crystal & case & method & remark & VBM relative to the vacuum level above (at 0.07 of the way from Γ to K) [eV] & layer 1 contribution to the VBM (layers counted from the bottom) [%] & layer 2 contribution to the VBM (layers counted from the bottom) [%] & layer 3 contribution to the VBM (layers counted from the bottom) [%] & layer 4 contribution to the VBM (layers counted from the bottom) [%] & layer 5 contribution to the VBM (layers counted from the bottom) [%] \\
\hline
5-layer stack of GaS in AbbA BccB CaaC AbbA BccB stacking & registry given bottom first, anions in caps & rev-vdW-DF2 with spin-orbit coupling & not checked against measurements & -5.902 & 7 & 22 & 33 & 28 & 10 \\